{"compound": "VW2N3", "space_group": "Amm2", "system": "neutral N vacancy (next to 6 W), 30-atom cell", "method": "r2SCAN", "avg. 1NN radial relaxation around the defect (+ outward, − inward) [Å]": -0.037, "greatest distance moved by any host atom [Å]": 0.041}
{"compound": "AuMn", "space_group": "Pm-3m", "system": "neutral Mn on the Au site, 32 atoms/cell", "method": "PBEsol", "avg. 1NN radial relaxation around the defect (+ outward, − inward) [Å]": -0.008, "greatest distance moved by any host atom [Å]": 0.051}
{"compound": "PbCdI4", "space_group": "R-3m", "system": "neutral I vacancy (next to 3 Cd), 24-atom cell", "method": "PBE+D3(BJ)", "avg. 1NN radial relaxation around the defect (+ outward, − inward) [Å]": 0.197, "greatest distance moved by any host atom [Å]": 0.222}
{"compound": "PbSnSe2Te", "space_group": "R3m", "system": "neutral Pb vacancy, 35 atoms/cell", "method": "rVV10", "avg. 1NN radial relaxation around the defect (+ outward, − inward) [Å]": 0.715, "greatest distance moved by any host atom [Å]": 0.793}